Simulation summary

polycrystalline fluorite NiSi2 interconnect line with no liner, aspect ratio 2, 295 K, diffuse walls, grain length = line width
functional: r2SCAN + a Boltzmann-Landauer line model
remark: not checked against measurements; some of the line model's inputs missed their lab checks; the grain boundaries' resistance may not be converged
resistivity added by grain-boundary scattering (10 nm wide trench): 39.3 μΩ cm
resistivity added by grain-boundary scattering (20 nm wide trench): 19.7 μΩ cm

polycrystalline CsCl-type NiAl interconnect line with no liner, aspect ratio 2, 295 K, diffuse walls, grain length = line width
functional: r2SCAN + a Boltzmann-Landauer line model
remark: not checked against measurements; some of the line model's inputs missed their lab checks; the grain boundaries' resistance may not be converged; the grain boundaries' resistance may depend on the cell
resistivity added by grain-boundary scattering (10 nm wide trench): 7.47 μΩ cm
resistivity added by grain-boundary scattering (20 nm wide trench): 3.73 μΩ cm